Q: What does RPBE//rev-vdW-DF2 give for Nb(CH₃)₃Cl₂* + Si* → Nb(CH₃)₃Cl* + SiCl* on NbSi₂(101̄2) (Si termination, precovered with 13.7 Si per nm²) (lateral cell area: 1.53 nm²) (remark: an adsorbed state may be short-lived; a ligand has nearly left the adsorbed molecule; the surface itself rearranges; the layer has a lower arrangement that the search missed)?
A: The reaction barrier referenced to the separately adsorbed reactants is 0.98 eV.

Q: What does rev-vdW-DF2 give for the reaction H2O* + O* → 2 OH* on Al-terminated D023-ZrAl3(110) (remark: this method missed its lab check; the barrier may be too low, as DFT didn't follow the whole path)?
A: The reaction barrier referenced to the separately adsorbed reactants is 0.19 eV.

Task: estimate the optB88-vdW//rev-vdW-DF2 result for the reaction of adsorbed Al(N(CH₃)₂)3 with adsorbed RuCl₄ to give adsorbed Al(N(CH₃)₂)3Cl and RuCl₃ on the Al/Ru-terminated (110) surface of RuAl (remark: the same calculation in rev-vdW-DF2 missed its lab check; further bonds break past the saddle).
Answer: reaction barrier referenced to the separately adsorbed reactants 0.97 eV

Q: What does r²SCAN+rVV10//rev-vdW-DF2 give for Ni(tmeda)Cl₂* + Al(CH₃)₂Cl* → Ni(tmeda)Cl* + Al(CH₃)₂Cl₂* on Al-terminated NiAl(100) (tmeda: tetramethylethylenediamine) (remark: the same calculation in rev-vdW-DF2 missed its lab check; the barrier may be far too high, as the path may not begin at the reactant's lowest pose)?
A: The reaction barrier referenced to the separately adsorbed reactants is 1.50 eV.

Task: estimate the rev-vdW-DF2 result for the reaction Pt(CH3)2(CO)2* + H* → Pt(CH3)(CO)2* + CH4* on Si-terminated PtSi(011) (axes b < a < c) precovered with 2.5 H per nm² (1.58 nm² cell) (remark: this method missed its lab check on clean surfaces' barriers; it may split as it lands).
Answer: reaction barrier referenced to the separately adsorbed reactants 1.12 eV

Task: estimate the rev-vdW-DF2 result for the reaction CH₃C(O)₂CHC(CH)O* + O* → CH₃C(O)₂CHC(C)O* + OH* on the Rh(100) surface (remark: this method missed its lab check).
Answer: reaction barrier referenced to the separately adsorbed reactants 1.05 eV

Task: estimate the rev-vdW-DF2 result for the surface reaction MoO(OH)Cl₂* + H* → MoOCl₂* + H₂O* on an Mo/Si-terminated tetragonal MoSi₂(110) slab (remark: this method missed its lab check; the saddle is only one stage's, and another may be higher; DFT didn't follow the whole path).
Answer: reaction barrier referenced to the separately adsorbed reactants 1.39 eV

Q: What does rev-vdW-DF2 give for the elementary step MoOF₄* + Zn* ⟶ MoOF₃* + ZnF* on Zn-precovered Mo(110) at 14.3 Zn per nm² (lateral cell area: 1.12 nm²) (remark: this method missed its lab check on clean surfaces' barriers; the barrier may be too low, as DFT didn't follow the whole path; DFT didn't follow the whole path)?
A: The reaction barrier referenced to the separately adsorbed reactants is 0.07 eV.

Task: estimate the optB88-vdW//rev-vdW-DF2 result for the reaction Cu(dmap)* + H* → Cu* + Hdmap* on Al/Cu-terminated θ-CuAl2(101) (Hdmap: 1-dimethylamino-2-propanol, dmap: 1-dimethylamino-2-propoxide) (remark: the same calculation in rev-vdW-DF2 missed its lab check; the surface itself rearranges; only an estimate, as no saddle converged).
Answer: reaction barrier referenced to the separately adsorbed reactants 1.48 eV

Q: What does rev-vdW-DF2 give for the reaction WF₆* + Al* → WF₅* + AlF* on the W(110) surface (remark: this method missed its lab check; an adsorbed state has a lower form, perhaps behind a barrier; the saddle is only one stage's, and another may be higher; DFT didn't follow the whole path)?
A: The reaction barrier referenced to the separately adsorbed reactants is 0.24 eV.

Q: What does rev-vdW-DF2 give for the reaction CH3CH* + O* → CH2CH* + OH* on Ir(100) (remark: this method missed its lab check)?
A: The reaction barrier referenced to the separately adsorbed reactants is 0.88 eV.

Task: estimate the optB88-vdW//rev-vdW-DF2 result for the elementary step TaBr₅(ads) + H(ads) → TaBr₄(ads) + HBr(ads) on Si-terminated TaSi₂(101̄2) at a precoverage of 13.8 H nm⁻² (lateral cell area: 1.53 nm²) (remark: the same calculation in rev-vdW-DF2 missed its lab check on clean surfaces' barriers; it may split as it lands; the surface itself rearranges; the barrier may be too high, as the path starts above the reactants' lowest state; the layer rearranges into a higher form than its reference, and a lower one may exist).
Answer: reaction barrier referenced to the separately adsorbed reactants 1.55 eV